Calculated properties

According to HSE06, an O vacancy with added 2 H near the interface of monoclinic HfO2(001) on amorphous SiO2 (0.7 Å into the monoclinic HfO2 from interface 1) (remark: one site in one model; the passivant doesn't stay bonded at the defect; its depth differs with its charge) has a M_tot (spin) for charge state +4 of 0.00 μB.
At the r²SCAN level, an O atom (bonded to 1 In and 3 Zn at 1.93 to 2.13 Å) in amorphous In-Zn mixed oxide with a molar In-to-Zn ratio of 1:5 (defect-free, melt-quenched sample 5) (remark: such values missed their lab check; a learned potential made the glass) shows a ¹⁷O quadrupolar coupling constant C_Q of -0.79 MHz and an asymmetry ηQ of the quadrupole coupling tensor of 0.83.
At the transition-state theory on PBEsol level, a single Ta adatom on monolayer h-BN under 3% of biaxial tension (remark: the same calculation in r2SCAN+rVV10 missed its lab check on barriers; the prefactor is assumed, and may be tenfold off) shows an adatom hop rate per path along the easy diffusion direction at 25 °C of 1.8e+06 s⁻¹, an adatom hop rate per path along the easy diffusion direction at 100 °C of 4.6e+07 s⁻¹, an adatom hop rate per path along the easy diffusion direction at 250 °C of 2e+09 s⁻¹ and an adatom hop rate per path along the easy diffusion direction at 400 °C of 1.8e+10 s⁻¹.
At the optB88-vdW//rev-vdW-DF2 level, CHCHCCHCHCHO/Rh(100) (remark: the same calculation in rev-vdW-DF2 missed its lab check) shows a formation energy taking CH4(g), H2O(g) and H2(g) as reference states of 5.03 eV.
At the r2SCAN-D4//ωB97X-D3(BJ) level, the Sn(CH3)4···O pre-reaction complex for gas-phase abstraction leading to Sn(CH2)(CH3)3 + OH (S = 1) (remark: not checked against measurements) shows a relative enthalpy ΔH at 298 K (isolated reactants taken as zero) of -4.7 kJ mol⁻¹.
At the HSE06 level, a Si atom (bonded to 3 O at 1.62 to 1.65 Å and 1 Si at 2.58 Å; 1.3 Å from the defect's centre; 1.2 Å into the amorphous SiO2 from the interface) at an O vacancy (charge 0; 0.7 Å into the amorphous SiO2 from the interface) in a stack of SiO2/Si0.5Ge0.5(001) stack with the Si0.5Ge0.5 coherently strained to silicon (remark: one small model of the interface; the alloy is an ordered stand-in) shows a Si IAO charge (ground state) of 1.40 e.
According to optB88-vdW//rev-vdW-DF2, the CN/HfSi(210) adsorption system (Si-terminated surface, crystal axes chosen so that b < c < a) (remark: the same calculation in rev-vdW-DF2 missed its lab check) has a formation energy taking CH4(g), NH3(g) and H2(g) as reference states of 1.75 eV.
At the r2SCAN+rVV10 level, antipolar orthorhombic (Pbca) HfO2 doped with 6.25 cat.% Ti (lattice-matched to the polar phase's (001) plane under +2% biaxial strain, own minimum-energy orientation, cation disorder from a single Hf30Ti2O64 SQS) shows a cell volume normalized per cation site of 33.25 Å^3 and an in-plane film stress, averaged over the two in-plane directions (tensile > 0) of 8.0 GPa.
According to r2SCAN+rVV10//rev-vdW-DF2, the surface reaction CH2C(O)CHCCH_ads → CH2C(O)CHCC_ads + H_ads on RuAl(110), Al/Ru termination (remark: the same calculation in rev-vdW-DF2 missed its lab check; the slab's lower magnetic state isn't used) has an activation energy (Ea) relative to the adsorbed reactant state of 0.44 eV.
According to r2SCAN+rVV10, Ge(100)-(2×1), with one H on each dimer atom, after replacing 3.1 H per nm² by Br (1.28 nm² cell) has a mean net atomic charge (Bader) before modification, surface Ge that gains 1 added Br neighbours of 0.31 e, a mean atoms-in-molecules (AIM) Bader charge after the modification for surface Ge having 1 added Br in its coordination shell of 0.38 e, an average initial length of the Ge–Ge back bonds left unbroken by the modification, for surface Ge atoms that bond to 1 added Br of 2.463 Å and an average backbond length to Ge after the modification for surface Ge bound to 1 of the added Br (intact backbonds only) of 2.469 Å.
According to GGA-PBEsol, perovskite-phase BaZrO3 with Y occupying 1 of the Zr sites and F occupying 1 of the O sites in 8 formula units (lowest-energy ordering found, stress-free Cm structure, pseudocubic setting with a ≤ b ≤ c, clamped single-domain response at 0 K) (remark: the same calculation in r2SCAN+rVV10 missed its lab check; the cell is polar, so this may be a frozen ferroelectric's response) has a minimum eigenvalue of the total (electronic + ionic) dielectric tensor of 41.6, a second-largest principal static dielectric constant of 52.3 and a largest principal static dielectric constant of 54.3.
According to binary-encounter-Bethe (BEB) theory on Hartree-Fock orbitals with an ωB97M-V threshold, gaseous SbH2(NHMe) (name: dihydrido(methylamido)antimony) (remark: this method missed its lab check) has a peak electron-impact TICS of 10.8 Å².
At the RPBE on rescaled r2SCAN geometries level, B migration by the interstitial mechanism in V (space group Im-3m) (remark: the same calculation in r2SCAN missed its lab check on diffusivities; run without spin, though r2SCAN would give the crystal moments) shows a classical energy barrier to three-dimensional migration (no ZPE) of 0.55 eV and a 3D diffusion barrier with r2SCAN zero-point correction of 0.52 eV.
At the rev-vdW-DF2 level, the reaction IrO(acac)* → IrO* + acac* on Ir(100) (acac: acetylacetonate) (remark: the barrier may be too low, as DFT didn't follow the whole path) shows a stretched Ir-O bond length in the TS geometry (bond breaking) of 2.79 Å, an absolute value of the transition-state imaginary frequency, frozen slab of 51 cm-1, a net Bader charge on the adsorbate in the activated complex of -1.06 e and a ZPE(TS) − ZPE(reactant state) of -0.02 eV.
At the r²SCAN level, a Si dangling bond (backed by three O) after F addition, near the SiO2/Si(110) interface (model 2) (3.5 Å from interface 1 on the amorphous SiO2 side) (remark: one site in one model; the site was built around H, so may be tight; a lower structure may be missing; not checked against measurements) shows a F binding energy at fixed charge state q = 0 (free-atom reference, positive = bound) of 6.75 eV, a binding energy relative to an isolated F atom with the Fermi level at the Si valence band maximum (positive = bound) of 6.37 eV, an Eb vs. free F atom (EF at Si midgap, positive if bound) of 6.75 eV and a binding energy relative to an isolated F atom with the Fermi level at the Si conduction band minimum (positive = bound) of 6.75 eV.
According to RPBE//r2SCAN+rVV10, the reaction 1/2 N2(g) → N(surface) on initially bare NiSi(010), in the setting Pnma, whose b is the shortest axis, after adsorbing 7.1 N per nm² (1.13 nm² cell) (remark: not checked against measurements; a rebuilt layer, which a real surface needn't reach; the starting surface has a lower form) has a mean reaction energy between zero coverage and this coverage of -0.54 eV and a mean energy change of the reaction on going from 3.5 nm⁻² to this coverage of -0.62 eV.